Simulation summary

| Compound | Case | Theory | Remark | Thermochemical threshold E_th(0 K) [eV] |
|---|---|---|---|---|
| electron-impact fragmentation of CoCl3 gas into the cation CoCl2⁺ and the atomic anion Cl⁻ | - | CCSD(T)//ωB97X-D3(BJ) | not checked against measurements | 8.91 |
| ion-pair process e⁻ + ScCl3(AsH3) → [ScCl3]⁻ + [AsH3]⁺ + e⁻ (gas phase) | - | B2GP-PLYP-D3(BJ)//ωB97X-D3(BJ) | not checked against measurements | 8.80 |
| gas-phase electron-impact dissociative ionization TaI + e⁻ → I⁺ + Ta + 2e⁻ | - | PBE0-D3(BJ)//ωB97X-D3(BJ) | not checked against measurements; includes a large, rough spin-orbit shift; a ground state's spin is unsure; an atom's spin-orbit lowering may be too small | 13.15 |
| the gas-phase ion-pair formation e⁻ + SnFI → SnI⁺ + F⁻ + e⁻ | - | ωB97M-V//ωB97X-D3(BJ) | not checked against measurements | 8.64 |
| gas-phase electron-impact dissociative ionization GaFCl2 + e⁻ → F⁺ + GaCl2 + 2e⁻ | - | r2SCAN-D4//ωB97X-D3(BJ) | not checked against measurements | 22.63 |
| gas-phase electron-impact dissociative ionization SiCl3(OCH2CF3) + e⁻ → Cl⁺ + SiCl2(OCH2CF3) + 2e⁻ | - | r2SCAN-D4//ωB97X-D3(BJ) | not checked against measurements | 17.67 |
| gas-phase DI process e⁻ + C2H3 → 2e⁻ + CH2⁺ + CH | parent molecule: vinyl radical | ωB97M-V//ωB97X-D3(BJ) | not checked against measurements | 17.33 |
| electron-attachment-induced fragmentation of vapor-phase HNO into NO⁻ and neutral H | - | CCSD(T)//ωB97X-D3(BJ) | not checked against measurements | 2.00 |